Simulation summary

## (111)-oriented cubic elemental manganese surface (space group #223), 4.1 Å thin film
r²SCAN results
net spin moment: 4.10 Bohr magnetons per atom